Computed values

We ran DFT (r2SCAN) on tetragonal intermetallic ZrTi2Pt9 (No. 123) and found that its second-order elastic constant C11 is 371 GPa, its second-order elastic constant C12 is 193 GPa, its second-order elastic constant C13 is 193 GPa, its second-order elastic constant C33 is 371 GPa, its second-order elastic constant C44 is 139 GPa and its second-order elastic constant C66 is 140 GPa.
When triclinic C5H6N2NiO6 (No. 2) is calculated with r²SCAN+U+rVV10, the second-order elastic constant C44 is 28.7 GPa, the second-order elastic constant C55 is 34.7 GPa, the second-order elastic constant C66 is 9.4 GPa, the second-order elastic constant C14 is -7.0 GPa, the second-order elastic constant C15 is -18.8 GPa and the second-order elastic constant C16 is 0.4 GPa.
When orthorhombic VCrB2 (vanadium chromium boride) (No. 38) is calculated with DFT (r2SCAN), the second-order elastic constant C44 is 233 GPa, the second-order elastic constant C55 is 232 GPa and the second-order elastic constant C66 is 292 GPa.
When orthorhombic Hf2ZrAlN (hafnium zirconium aluminum nitride) (No. 63) is calculated with DFT (r2SCAN), the second-order elastic constant C11 is 294 GPa, the second-order elastic constant C12 is 99.8 GPa, the second-order elastic constant C13 is 106 GPa, the second-order elastic constant C22 is 259 GPa, the second-order elastic constant C23 is 90.6 GPa and the second-order elastic constant C33 is 277 GPa.